Relaxed structures from a DFT study of the reaction Si2H6* → SiH3SiH2* + H* on Si-terminated NbSi2(10-12) precovered with 3.9 N(CH3)2 per nm²

They can include metastable forms and reference structures, such as a clean host or a free molecule. Learned potentials proposed many of the starting structures, and made any amorphous part.

A slab (C12H36N6Nb27Si60), relaxed in rev-vdW-DF2 with the first 45 atoms held:
141
Lattice="14.3393 0 0 -4.658 10.7008 0 0 0 25" pbc="T T F"
Si 10.837 1.617 6
Si 6.56 2.243 6.037
Si -0.275 5.184 6
Si 9.787 5.81 6.037
Si 2.952 8.751 6
Si -1.325 9.377 6.037
Si 13.782 0.504 6.487
Si 2.67 4.071 6.487
Si 5.897 7.638 6.487
Nb 8.364 0.541 6.881
Si 4.105 1.081 6.863
Nb 11.592 4.108 6.881
Si 7.332 4.648 6.863
Nb 0.479 7.674 6.881
Si 10.559 8.215 6.863
Nb 0.284 2.986 7.313
Nb 3.511 6.553 7.313
Nb 6.738 10.12 7.313
Nb 1.702 0.082 7.744
Nb 4.929 3.648 7.744
Nb 8.156 7.215 7.744
Si 9.119 3.031 7.763
Si -1.993 6.598 7.763
Si 1.234 10.165 7.763
Si 12.238 1.901 8.138
Si 1.126 5.468 8.138
Si 4.353 9.035 8.138
Si 6.803 2.023 8.588
Si 2.526 2.649 8.626
Si 10.03 5.59 8.588
Si 5.753 6.216 8.626
Si -1.082 9.157 8.588
Si 8.981 9.783 8.626
Si 9.748 0.911 9.076
Si -1.364 4.478 9.076
Si 1.863 8.045 9.076
Nb 4.331 0.947 9.47
Si 0.071 1.487 9.451
Nb 7.558 4.514 9.47
Si 3.298 5.054 9.451
Nb 10.785 8.081 9.47
Si 6.525 8.621 9.451
Nb 10.589 3.393 9.901
Nb -0.523 6.96 9.901
Nb 2.704 10.526 9.901
Nb 11.999 0.5 10.295
Si 5.089 3.459 10.318
Nb 0.895 4.073 10.302
Si 8.305 6.986 10.312
Nb 4.121 7.625 10.313
Si -2.808 10.56 10.306
Si 8.215 2.299 10.712
Si 11.45 5.863 10.705
Si 0.337 9.422 10.712
Si 12.843 3.062 11.17
Si 1.72 6.636 11.192
Si 9.157 9.57 11.21
Si 4.953 10.192 11.178
Si 2.703 2.476 11.32
Si 5.955 6.019 11.27
Si 5.746 1.327 11.748
Si 8.947 4.897 11.704
Si -2.157 8.459 11.716
Nb 0.305 1.391 12.04
Nb 3.551 4.968 11.996
Nb 6.781 8.506 12.011
Si 10.444 1.841 12.215
Si -0.695 5.456 12.218
Si 2.508 9.003 12.158
Nb 3.321 0.217 12.359
Nb 6.598 3.779 12.369
Nb 9.776 7.355 12.403
Nb 11.203 4.397 12.803
Si 12.267 0.264 12.9
Nb 8.009 0.79 12.884
Si 1.13 3.873 12.908
Si 4.333 7.467 12.937
Nb 0.09 7.957 12.865
Si -3.754 9.803 13.138
Si 7.45 6.192 13.194
Si 4.222 2.732 13.292
Si 8.921 3.261 13.564
Si -2.32 6.79 13.551
Si 0.922 10.357 13.56
Si 12.905 2.646 13.788
Si 1.868 6.114 13.821
Si 5.184 9.785 13.77
N 6.803 0.173 14.842
N -1.254 7.551 14.834
H -2.035 9.525 14.95
N 4.067 2.73 15.041
H 2.693 1.144 15.142
H 6.499 2.235 15.134
H 2.443 8.797 15.079
H 5.053 4.582 15.224
H 0.32 0.951 15.328
H -0.586 5.595 15.283
H 6.131 7.528 15.416
N 13.156 2.408 15.506
N 2.229 5.703 15.524
N 5.613 9.57 15.462
H 1.105 3.919 15.559
C -1.714 8.713 15.612
C 6.763 1.351 15.713
C 2.408 9.701 15.696
H 9.956 0.928 15.787
C 3.409 1.674 15.791
C -0.828 6.53 15.803
H 3.629 7.247 15.833
C 4.708 3.752 15.859
H 11.695 3.846 15.977
C 6.325 8.432 16.01
H 7.424 8.595 16.021
C -0.261 1.465 16.106
H 4.113 0.923 16.199
H 7.762 1.51 16.152
H -0.877 9.084 16.229
H 3.367 9.81 16.22
C 10.446 0.066 16.266
C 1.557 4.645 16.251
H 0.059 6.892 16.343
H -2.557 8.438 16.275
H 11.519 0.313 16.378
H 5.579 3.369 16.42
C 2.936 6.614 16.405
H 1.593 9.59 16.438
H 6.047 1.205 16.543
C 12.382 3.151 16.485
H -1.637 6.328 16.531
H 2.846 2.093 16.642
H 4.01 4.148 16.606
H 13.547 0.696 16.701
H 0.441 1.98 16.791
H 2.262 4.108 16.907
H 0.758 5.022 16.919
H 2.256 7.272 16.987
H 11.778 2.473 17.119
H 3.534 6.047 17.141
H 5.998 8.242 17.051
H -1.297 3.732 17.158
H 5.365 10.632 17.282
